At the optB88-vdW//rev-vdW-DF2 level, AlCl3(ads) on (Al,Sc)-terminated Al3Sc(111) with I preadsorbed at 5.2 nm⁻² (1.16 nm² cell) (remark: the same calculation in rev-vdW-DF2 missed its lab check on clean surfaces) shows an E$_{ad}$ (negative = bound) of -1.11 eV.